Calculated properties

| crystal | symmetry | system | functional | electron work function [eV] |
|---|---|---|---|---|
| La2Pd2Cd (101) surface | #127 | t_film = 3.5 Å | r2SCAN+rVV10 | 2.64 |
| PtPd2 (001) surface | #139 | t_film = 5.9 Å | PBE | 5.07 |